r2SCAN+rVV10 predicts that adsorbed HF on clean MgO(100) (coverage 0.71 per nm², reacted: split into F (on Mg) and H (on O), 1 F-H bond opened) (remark: not checked against measurements) has an E$_{ads}$ for reactive adsorption from the gas phase (negative if exothermic) of -1.14 eV.